Simulation summary

r2SCAN+U predicts that HgSc5Cr5F30 (#1) has a G-modulus of 34 GPa and an E-modulus of 70 GPa.

DFT-r2SCAN gives Y2Mg2RuIr4Zn3 (#6) a formation enthalpy of -0.5 eV per atom.

DFT-r2SCAN gives yttrium orthoscandate (YScO3) (#194) a crystal density of 4.47 g/cc and a cohesive energy of the solid of 7.17 eV per atom. As measured, YScO3 (perovskite, Pnma) has a density of 4.931 g/cm³ (from unit-cell volume).

r2SCAN+rVV10 predicts that B1 magnesia has a magnetic moment per atom of 0.0 Bohr magnetons per atom.

r2SCAN+rVV10 gives B5AsN4 (#1) a formation enthalpy of -1.1 eV per atom.

DFT-r2SCAN gives cubic aluminium antimonide a magnetic moment per atom of 0.0 Bohr magnetons per atom.

r2SCAN+rVV10 gives Hg2Te (P-4m2) a magnetic moment per atom of 0.0 Bohr magnetons per atom.

r2SCAN+rVV10 gives Cr2SnSe5 (#52) a magnetic moment per atom of 0.0 Bohr magnetons per atom.

r2SCAN+rVV10 gives BaMgSe2 (102) (#62) an E_surf of 0.6 J m-2.

DFT-r2SCAN predicts that Ba2AgTaO5 (#65) has an average volume per atom of 16 Å³/atom.

DFT-r2SCAN predicts that Ti5TaB9 (Cmcm) has a G-modulus of 242.8 GPa and an E-modulus of 552 GPa.

DFT-r2SCAN gives SrScCoRuAg (#63) a crystal density of 6.44 g/cc, an energy relative to competing phases of 267 meV atom⁻¹, a cohesive energy of the solid of 4.02 eV per atom and a total DOS at the Fermi energy of 0.56 per eV per atom.

DFT-r2SCAN gives Sc3SiS2 (Immm) a G-modulus of 66 GPa and an E-modulus of 160 GPa.

DFT-HSE06 gives Cs23Ti12O35 (P1) a computed minimum direct band gap of 3.39 eV, a crystal density of 4.17 g/cc and an energy relative to competing phases of 24 meV atom⁻¹.

DFT-r2SCAN predicts that Cu2MoO3 (#8) has an average volume per atom of 11 Å³/atom.

DFT-r2SCAN gives the (41-50) surface of Ba2MgIrO6 (P63mc) an E_surf of 1.0 J m-2.

DFT-r2SCAN gives La3Rh4Zn4 (#71) an average volume per atom of 20 Å³/atom.

DFT-r2SCAN predicts that Y2Ge (R-3) (remark: the magnetic order is undecided) has a magnetic moment per atom of 0.0 Bohr magnetons per atom.

r2SCAN+rVV10 predicts that millerite (NiS) (R3m) (remark: the magnetic order is undecided) has a maximum atomic magnetic moment μ_max of 0.29 Bohr magnetons, a saturation magnetisation μ_0M_s of 0.00 T, an unsigned degree of spin polarisation at EF of 0.00 % and an E(lowest non-FM order) − E(FM) of -1.1 meV per magnetic atom. Experimentally, NiS (B8 (NiAs type), P63/mmc) has an ordered moment of 1.5 μB (for Ni, at 0 K).

r2SCAN+U gives Na3Li3Cu5F21 (#150) a G-modulus of 31 GPa and an E-modulus of 79 GPa.

r2SCAN+rVV10 gives low-temperature germanium(IV) sulfide (#43) a computed bandgap energy of 2.7 eV. In the lab, GeS2 (amorphous) shows an optical gap of 3.2 eV (298 K, approximate).

DFT-r2SCAN gives LaTaTcO6 (#1) a computed bandgap energy of 0.7 eV.

r2SCAN+rVV10 predicts that MgMo2Se7 (#1) has an average volume per atom of 24 Å³/atom.

DFT-r2SCAN predicts that antiperovskite Rb3AuO (Pm-3m) has a magnetic moment per atom of 0.0 Bohr magnetons per atom.